Within DFT (PBEsol), Cu replacing Co (Cu_Co) (site 3 of 3) in Co3FeB4 in Pm, #6 (16.7% Cu) is found to have a density of states within about 0.4 eV of the Fermi level of 0.419 states/eV per atom, a net spin moment of the cell of 0.000 μB and a largest spin moment on one atom of 0.000 μB.

HfV3Ga2N2 in P3m1 was studied in LAK, where its density of states within about 0.4 eV of the Fermi level equals 0.633 states/eV per atom.